DFT results

Task: estimate the r2SCAN meta-GGA result for a substitutional Sn impurity at the Ga site in hexagonal V₃GaC₂ in P6₃/mmc (1 in 8).
Answer: ΔE_sub 0.88 eV

Q: What does mBEEF give for monoclinic CoNiB₂ in Pm (remark: doubtful: it includes the strain energy of another functional's geometry)?
A: The mixing energy relative to NiB and CoB in the Cmcm structure is 9.399 meV per atom.

Task: estimate the vdW-DF-C09 result for cubic Mn₂CoAl in F4̄3m (remark: doubtful: the moment doesn't fit the electron count, so bands are partly filled on this k-mesh).
Answer: maximum atom-resolved spin moment 3.198 μ_B

Q: What does DFT (PBEsol) give for InAl2B2As5 in R3m (remark: without LO-TO splitting)?
A: The highest Γ-point phonon frequency is 624 cm-1.

Q: What does HISS give for a tetragonal ordered NbW₀.₈Mo₀.₂(101) slab in P4/mmm (12.6 Å film)?
A: The calculated electronic band gap is 0.00 eV.

Q: What does r2SCAN meta-GGA give for a substitutional Au impurity at the Cu site in tetragonal FrCuF₃ in I4/mcm (1 in 6)?
A: The ΔE_sub is 1.77 eV.

Q: What does DFT (PBEsol) give for neutral antisite Zn on the Cd sublattice (site 2 of 2) in triclinic Mg₂Cd₂Zn₃S₇ in P1 (28-atom cell, from the pure elements)?
A: The formation energy is -0.32 eV.

Q: What does DFT-LDA give for a neutral Ti vacancy (next to 4 C and 2 N) in Ti5CN4 in I4/mmm (50-atom cell)?
A: The electronic density of states near the Fermi level (within about 0.4 eV) is 0.357 states/eV per atom.

Task: estimate the RS-DDH result for Sc2GaAl2N5 in Imm2.
Answer: calculated widest DOS gap near the Fermi level E_F 3.838 eV and calculated gap between the highest occupied and lowest unoccupied levels 3.838 eV

Q: What does vdW-DF2 give for a substitutional Ti impurity at the Hf site in a sheet of HfS₂ (25% Ti)?
A: The calculated widest DOS gap near the Fermi level E_F is 0.867 eV and the calculated gap between the highest occupied and lowest unoccupied levels is 0.867 eV.

Q: What does DFT-LDA give for a neutral Hg vacancy (site 1 of 2) in rhombohedral Hg₂Zn₅Te₇ in R3m (42-atom cell, from the pure elements) (remark: doubtful: it includes the strain energy of another functional's geometry)?
A: The formation energy is 1.59 eV.

Q: What does r²SCAN+SOC give for a substitutional Lu impurity at the Y site (14-fold site) in hexagonal Y₆PdIn₂ in P6̄2m (1 in 18)?
A: The electronic density of states near the Fermi level (within about 0.4 eV) is 1.273 states/eV per atom.

Q: What does r2SCAN meta-GGA give for orthorhombic Ba₃SrBi₂S in Immm?
A: The formation energy from the elements is -1.48 eV per atom.

Q: What does r²SCAN+D4 give for the (10-10) surface of CaMg3 in P63/mmc (11.7 Å film)?
A: The E_vac − E_F is 2.92 eV.

Task: estimate the r2SCAN meta-GGA result for neutral interstitial Cu in trigonal BaPtBiO₆ in P312 (27-atom cell, from the pure elements).
Answer: formation energy -2.44 eV

Task: estimate the r2SCAN meta-GGA result for a hexagonal ZrIrAs(112̄0) slab in P6̄m2 (6.5 Å film).
Answer: E_vac − E_F 4.03 eV